| Crystal | Case | Theory | Remark | Result |
|---|---|---|---|---|
| clean (110) surface of molybdenum | reaction C4H10O3P* + H2O → BuPO3H2 + OH* at a full inhibitor layer of butylphosphonic acid (bound by BuPO3H2 → PC4H10O3* + ½ H2; 5.9 per nm²), 1.54 nm² cell | rev-vdW-DF2//r2SCAN+rVV10 | r2SCAN+rVV10 missed its lab check on layers' densities and losses | reaction energy (from the separated reactants to the adsorbed products) 0.59 eV; reaction energy (from the separated reactants to the separated products) 0.45 eV; reaction energy (from the separated reactants to the separated products, with the surface annealed) 0.15 eV; desorption energy of the gaseous product -0.14 eV |
| clean (111) surface of copper | reaction Hf(NMe2)4 → Hf(NMe2)3* + NMe2* (Hf(NMe2)4 = tetrakis(dimethylamido)hafnium) at a full inhibitor layer of diethyl sulfide (bound by Et2S → C4H9S* + ½ H2; 2.7 per nm²), 1.48 nm² cell | rev-vdW-DF2//r2SCAN+rVV10 | not checked against measurements; a product has no bond to the surface, and might desorb; the inhibitors move aside, over an unknown barrier | reaction energy (from the separated reactants to the adsorbed products) 0.38 eV |
| 2×1 reconstruction of the clean Si(001) surface | reaction Si3H8(g) → SiH(SiH3)2* + H* (dissociative adsorption) at neighbouring atoms of two dimers in one row (bare Si and bare Si), 2.36 nm² cell | RPBE//r2SCAN+rVV10 | not checked against measurements; a state with two lone dangling bonds may have a lower, spin-polarized form | reaction energy (from the separated reactants to the product) -1.43 eV |
| Al(CH3)Br(ads) → AlBr(ads) + CH3(ads) on Al3Ti(110) with Al termination | - | RPBE//rev-vdW-DF2 | this method puts whole depositions too far uphill | reaction energy (each species adsorbed separately) 0.40 eV |
| the reaction Ti(CH3)(Cp)* → Ti(Cp)* + CH3* on Si-terminated C54-TiSi2(111) | - | r2SCAN+rVV10//rev-vdW-DF2 | this method puts whole depositions too far uphill | reaction energy (each species adsorbed separately) -1.21 eV |
| elementary step HCO* + * → CH* + O* on Ru(10-15) | - | RPBE//rev-vdW-DF2 | not checked against measurements | reaction energy (each species adsorbed separately) -1.12 eV |
| bare W(110) | reaction AlMe2(OiPr) → AlMe(OiPr)* + Me* (AlMe2(OiPr) = isopropoxodimethylaluminium) at a full inhibitor layer of (dimethylamino)trimethylsilane (bound by SiMe3(NMe2) → SiC5H14N* + ½ H2; 2.0 per nm²), 1.48 nm² cell | rev-vdW-DF2//r2SCAN+rVV10 | not checked against measurements | reaction energy (from the separated reactants to the adsorbed products) -1.14 eV |
| amorphous SiO2 with 4.1×10¹⁴ OH/cm² | reaction O-H* + MoCl5 → O-MoCl4* + HCl at a full inhibitor layer of methanesulfonic acid (bound by MeSO3H + OH* → CH3SO3* + H2O; 3.4 per nm²), less one molecule per cell,, 1.45 nm² cell | HSE06-D3(BJ)//r2SCAN+rVV10 | not checked against measurements; one patch of a glass that a learned potential made; the slab has a lower form | reaction energy (from the separated reactants to the adsorbed products) 0.60 eV |
| elementary step cyclo[C(CH3)CH2CH2CH2CH2]* → cyclo[C(CH3)CH2CH2CH2CH]* + H* on the Ir(111) surface | - | rev-vdW-DF2 | not checked against measurements | reaction energy (each species adsorbed separately) -0.42 eV |
| amorphous Al2O3 with 7.2×10¹⁴ OH/cm² | reaction O-H* + MoOCl4 → O-MoOCl3* + HCl at a full inhibitor layer of acetic acid (bound by AcOH + OH* → C2H3O2* + H2O; 5.4 per nm²), less one molecule per cell,, 1.11 nm² cell | optB88-vdW//r2SCAN+rVV10 | not checked against measurements; a surface atom is drawn up, over an unknown barrier; one patch of a glass that a learned potential made; the reference layer relaxed to a lower form; the slab has a lower form | reaction energy (from the separated reactants to the adsorbed products) 0.40 eV; reaction energy (from the separated reactants to the separated products) 0.59 eV |
| the reaction SiBrI3* → SiBrI2* + I* on Si-terminated hexagonal MoSi2(10-11) | - | rev-vdW-DF2 | not checked against measurements; the surface itself rearranges | reaction energy (each species adsorbed separately) -1.49 eV |
| elementary step Al(CH3)3Cl* + * → Al(CH3)3* + Cl* on Rh(211) | - | RPBE//rev-vdW-DF2 | this method puts whole depositions too far uphill; a pose with a barely broken bond is lower | reaction energy (each species adsorbed separately) -0.88 eV |